Formula & Symmetry & Case & Method & Remark & Result \\
\hline
Zr⁻ + Cl channel of DEA to gaseous ZrCl & - & - & PBE0-D3(BJ)//ωB97X-D3(BJ) & not checked against measurements; a ground state's spin is unsure; an atom's spin-orbit lowering may be too small & reaction threshold energy from thermochemistry at 0 K 4.40 eV \\
interstitial hydrogen in amorphous indium gallium zinc oxide (In:Ga:Zn = 1:1:2) & - & sample average & HSE06 + transition-state theory with r²SCAN prefactors & a learned potential made the glass; the activation energy is too high, to judge by measurements & E$_{a}$ from an Arrhenius fit of the defect diffusivity over 100–400 °C, charge state +1 1.20 eV \\
amorphous SiO2 with 4.1 Si-CH3 per nm² & - & C atom (in a molecule with no bond to the surface; bonded to 3 C) of intact adsorbed benzaldehyde, coverage 0.69 per nm² & r²SCAN on r²SCAN+rVV10 geometries & one small patch, and a learned potential made the glass; at best metastable, as a reacted form is lower & initial-state Bader charge of C (no core hole) -0.15 e; Q$_{Bader}$ of C (final state, incl. core-hole charge) -1.24 e; number of electrons gained by the adsorbate on core-hole formation from Bader analysis, which overestimates the charge transfer 0.08 \\
the reaction IrF6(g) + 6 AlCl3(g) + 3 H2(g) → Ir(s) + 6 AlCl2F(g) + 6 HCl(g) & - & - & RPBE//rev-vdW-DF2 & this method missed its lab check, putting depositions too far uphill & ΔE$_{elec}$ of reaction -7.27 eV; free energy of reaction, ΔG$_{r}$, at 200 °C and a partial pressure of 1 bar for each gas -9.07 eV; free energy of reaction, ΔG$_{r}$, at 300 °C and a partial pressure of 1 bar for each gas -9.45 eV; free energy of reaction, ΔG$_{r}$, at 400 °C and a partial pressure of 1 bar for each gas -9.83 eV \\
splitting of chemisorbed CHC into adsorbed C2 and a hydrogen adatom on Si-terminated Mo$_{3}$Si(110) & - & - & optB88-vdW//rev-vdW-DF2 & not checked against measurements & reaction energy E$_{rxn}$, non-interacting separate adsorbates 0.56 eV \\
rhodium vacancy on the Rh/Si-terminated (010) face of RhSi in the MnP structure & - & ideal bulk termination & RPBE & the same calculation in r2SCAN missed its lab check on pure metals' adatoms; a lower path may exist & migration barrier across [100] 2.44 eV; ΔE$_{f}$ + ΔE$_{m}$ for diffusive transport perpendicular to [100], stoichiometric crystal at 300 °C 3.18 eV \\
polar orthorhombic Hf$_{0.5}$Zr$_{0.5}$O$_{2}$ (space group 29) with cation-site Ga at 6.25% and compensating O vacancies on 1.56% of the O sublattice & - & (111)-oriented film at +1% epitaxial strain, biaxial, one Hf$_{15}$Zr$_{15}$Ga$_{2}$O$_{63}$ special quasirandom structure, uniform switching through the Pbcm phase, oxygen ions passing through the cation planes & HSE06 on r²SCAN+rVV10 geometries & - & calculated E$_{g}$ (at the transition state) 4.91 eV \\
Si dangling bond back-bonded to three Si atoms near the HfO$_{2}$/Si(001) interface & - & 0.6 Å into the Si from interface 1, the upper (001) face of Si against HfO2, total charge +1, reaction: among the atoms of Si-H + H on an anion, a step that breaks Si-H and O-H and forms Si-H and O-H & r²SCAN & one path at one site in one model; the end is hardly a minimum; the reactants have a lower arrangement; the end differs between HSE06 and r2SCAN; the same calculation in HSE06 missed its lab check & ΔE$_{rxn}$ 1.31 eV \\
CoGa$_{5}$Y & P4/mmm, tetragonal & r2SCAN-relaxed structure & LAK & - & ballistic conductance per unit area across the (001) plane 0.276 ×10¹⁵ S/m²; ballistic conductance per unit area across the (100) plane 0.462 ×10¹⁵ S/m²; ballistic conductance per unit area across the (110) plane 0.491 ×10¹⁵ S/m²; ballistic conductance per unit area across the (101) plane 0.427 ×10¹⁵ S/m²; ballistic conductance per unit area across the (111) plane 0.463 ×10¹⁵ S/m² \\
initially bare W(110), after adsorbing 10.6 F per nm² & - & reaction HF(g) → F(surface) + 1/2 H2(g), 0.85 nm² cell & rev-vdW-DF2//r²SCAN+rVV10 & r2SCAN+rVV10 missed its lab check & mean differential reaction energy over the range from zero to this coverage -1.22 eV \\
gas-phase dissociative ionization e⁻ + SiH(NMe2)3 → Si(NMe2)3 + H⁺ + 2 e⁻ & - & - & B2GP-PLYP-D3(BJ)//ωB97X-D3(BJ) & not checked against measurements & reaction threshold energy from thermochemistry at 0 K 17.50 eV \\
gaseous NbS & - & name: niobium monosulfide & PBE0-D3(BJ)//ωB97X-D3(BJ) & not checked against measurements; a ground state's spin is unsure & adiabatic electron affinity E$_{ea}$ 1.06 eV; vertical photodetachment energy of the anion 1.08 eV \\
gas-phase dissociation Ta(NtBu)(NH2)2⁺ → Ta(NH2)2⁺ + NtBu & - & - & ωB97M-V//ωB97X-D3(BJ) & not checked against measurements; a ground state's spin is unsure & 0 K dissociation energy 6.04 eV \\
a shorted capacitor of wurtzite Al0.67Sc0.33N (0001) between Al(111) electrodes & - & 8 cation planes thick, ordered alloy with zigzag chains of the rarer cation, fcc Al strained to fit the film, abrupt single-domain model, with 1/3 N removed for each outermost cation at its top interface, polarized toward the top interface & PBEsol on r²SCAN+rVV10 geometries & not checked against measurements; an electrode reconstructed & out-of-plane electric field E$_{z}$ inside the film (negative if antiparallel to P) -1.9 MV/cm \\
4H-carborundum & - & (V$_{\mathrm{C}}$–P$_{\mathrm{C}}$) defect complex, 4H, charge state 0, S = 1/2, hexagonal and quasi-cubic C sites, approximately Cs symmetry & PBEsol on HSE06 geometries & this charge is never the stable one & total spin population on the C atoms 0.34 electrons; total spin population on the P atoms 0.01 electrons; total spin population on the Si atoms 0.65 electrons \\
bare AlN(10-10) & - & band of the Mo-O stretch of O bonded to Mo (one mode per cell) at the reacting site after the step MoO2Cl2 → MoO2Cl* + Cl*, 0.9 nm² cell & GGA-PBEsol & not checked against measurements; the product may have lower forms & IR intensity per cell with the field normal to the surface 1.0 km/mol \\